DFT (r2SCAN) predicts that Mn₂IrSi in I4̄m2, #119 has a ρλ figure of merit along the worst transport axis of 30.2 ×10⁻¹⁶ Ω m².
DFT (r2SCAN) gives La3Au4Si2 in C2/m a ΔEf of -0.9 eV atom⁻¹.
DFT (r2SCAN) gives Ni₂Ta₉Se₆ in P6̄2m, #189 an imaginary part of the interband dielectric function at 0.5 eV of 38, an imaginary part of the interband dielectric function at 0.75 eV of 26, an imaginary part of the interband dielectric function at 1 eV of 28, an imaginary part of the interband dielectric function at 1.25 eV of 23, an imaginary part of the interband dielectric function at 1.5 eV of 23 and an imaginary part of the interband dielectric function at 2 eV of 14.
r2SCAN+rVV10 predicts that Fr₂CuAmBr₆ in Fm3̄m, #225 has a N(EF) with SOC of 0.41 per eV per atom.
r2SCAN shifted to the HSE06 gap gives BaAgP₃O₉ in P2₁2₁2₁, #19 a photon energy at which the direct absorption coefficient reaches 1 μm⁻¹ of 6.40 eV, a computed excess of the optical onset over the energy gap of 1.28 eV, a photon energy at which the direct absorption coefficient reaches 10 μm⁻¹ of 8.01 eV, an absorption coefficient at 589 nm from direct transitions of 0.00 per μm and a limiting efficiency of a 0.5-micrometre-thick solar cell based on the direct absorption spectrum of 0.0 %.
r2SCAN+rVV10 gives Ca4AsTe2Br in P2/m an average volume of calcium atoms by Bader partitioning of 14.7 Å^3, an average volume of arsenic atoms by Bader partitioning of 43.8 Å^3, an average volume of tellurium atoms by Bader partitioning of 48.0 Å^3 and an average volume of bromine atoms by Bader partitioning of 38.3 Å^3.
DFT (r2SCAN) predicts that Hf₂Co₄P₃ in P6̄2m, #189 has a mean Bader charge on hafnium atoms of 1.77 e, a mean Bader charge on cobalt atoms of -0.15 e and a mean Bader charge on phosphorus atoms of -0.99 e.
DFT (r2SCAN) gives TiV₆Al in Amm2, #38 a Drude plasma energy ħΩ_p of 1.77 eV, a r.m.s. Fermi speed of 1.55 ×10⁵ m/s, a product of resistivity and mean free path of 27.1 ×10⁻¹⁶ Ω m², a minimum plasma energy ħω_p of 1.38 eV, a largest intraband plasma frequency of 1.94 eV and a resistivity–mean free path product along the best axis of 21.2 ×10⁻¹⁶ Ω m².
r2SCAN+U shifted to the HSE06 gap gives BaTm2NiO5 in Immm a long-wavelength refractive index of 2.01, an electronic part of the relative permittivity (εel) of 4.04, a n(589 nm) of 2.05, an optical birefringence (λ → ∞) of 0.030, a 589 nm birefringence of 0.033 and an Abbe number (νd) of 38.
DFT (r2SCAN) predicts that LaAu₃Al in P6₃/mmc, #194 has a bandwidth of hyperbolic dispersion of 0.00 eV and an interband ε2 averaged over 800–2500 nm of 39.
r2SCAN+rVV10 gives Ba₅As₂OS in Cmc2₁, #36 a me* of 0.38 mₑ.
DFT (r2SCAN) gives BaCu5In in I-4m2 a magnitude of CQ(In) of 12.1 MHz and a highest In NQR frequency of 2.02 MHz.
DFT (r2SCAN) predicts that CaIrSn in P4/nmm has a ΔEf of -0.6 eV atom⁻¹.
DFT (r2SCAN) gives Sc2C in Fd-3m an average volume of scandium atoms by Bader partitioning of 13.6 Å^3 and an average volume of carbon atoms by Bader partitioning of 18.9 Å^3.
DFT (r2SCAN) gives MgAg₈Al₂ in C2/m, #12 a single-crystal elastic constant C11 of 152 GPa, a single-crystal elastic constant C12 of 94.6 GPa, a single-crystal elastic constant C13 of 54.6 GPa, a single-crystal elastic constant C22 of 119 GPa, a single-crystal elastic constant C23 of 91.7 GPa and a single-crystal elastic constant C33 of 156 GPa.
r2SCAN+U gives Co₃OF₅ in P1̄, #2 a 3d-projected electron count per Co site in the occupied bands of 7.0, a centroid of the occupied Co 3d PDOS (E_VBM = 0) of -3.05 eV, a 2p-projected electron count per O site in the occupied bands of 5.0, a centroid of the occupied O 2p PDOS (E_VBM = 0) of -2.89 eV, a 2p-projected electron count per F site in the occupied bands of 5.7 and a centroid of the occupied F 2p PDOS (E_VBM = 0) of -4.46 eV.
r2SCAN+rVV10 predicts that SrMgN in Cmcm, #63 has a mean Bader charge on strontium atoms of 0.76 e, a mean Bader charge on magnesium atoms of 1.64 e and a mean Bader charge on nitrogen atoms of -2.40 e.
DFT (r2SCAN) gives BaAg₃Ga in Fmm2, #42 an unscreened plasma energy of the conduction electrons of 3.49 eV, a minimum unscreened ħω_p over polarizations of 3.23 eV, a lowest-energy plasmon of 7.95 eV, a −ε1/ε2 at 633 nm of 0.63, a solar absorptance of an opaque sample of 36 % and a visible light transmittance of a 10 nm film of 30 %.
DFT (r2SCAN) predicts that Y₆C₂AsSe₃ in C2/m, #12 has a L* value of 62, a redness (a*) of -2, a b* of 3 and a C* of 3.
DFT (r2SCAN) gives Pd2RhSb in F-43m an unscreened plasma energy of the conduction electrons of 6.02 eV, a lowest-energy plasmon of 8.02 eV, a −ε1/ε2 at 633 nm of 0.56, a solar absorptance of an opaque sample of 38 %, a visible light transmittance of a 10 nm film of 36 % and an interband ε2 averaged over 800–2500 nm of 20.
r2SCAN + spin-orbit coupling gives Cs₂CoMnS₄ in Fddd, #70 an orbital magnetic moment of cobalt with spins along the b axis of 0.061 μB, an orbital magnetic moment of manganese with spins along the b axis of 0.010 μB, an orbital moment μL of Co for spins parallel to the c axis of 0.061 μB and an orbital moment μL of Mn for spins parallel to the c axis of 0.010 μB.
GW (G0W0@r2SCAN) predicts that HgIn₄P₄S in R3m, #160 has a computed min. direct gap of 1.18 eV, a quasiparticle residue at the top of the valence band of 0.75, a QP renormalization factor Z_CBM of 0.77, a computed fundamental gap including spin–orbit effects of 1.15 eV and a computed lowest direct bandgap including spin-orbit interaction of 1.15 eV.
DFT (r2SCAN) gives Ta6CN2 in P-31m a reflectance at 450 nm of 50 %, a reflectance at 550 nm of 53 %, a reflectance at 633 nm of 52 % and a reflectance at 650 nm of 52 %.
r2SCAN+rVV10 gives C16H13AuCl4N2 in Pc an average volume of nitrogen atoms by Bader partitioning of 13.6 Å^3, an average volume of hydrogen atoms by Bader partitioning of 6.0 Å^3, an average volume of gold atoms by Bader partitioning of 19.3 Å^3, an average volume of carbon atoms by Bader partitioning of 10.7 Å^3 and an average volume of chlorine atoms by Bader partitioning of 31.8 Å^3.